DFT results

CaBi2O4 in Fdd2, #43 by DFT-r2SCAN → electron effective mass along b 0.46 m₀, electron effective mass m_e* along the c direction 0.65 m₀, electron effective mass along a 0.67 m₀
La3Rh7Ir2 in R-3m by DFT-r2SCAN → mean La Bader volume 19.7 Å^3, mean Rh Bader volume 17.7 Å^3, mean Ir Bader volume 17.7 Å^3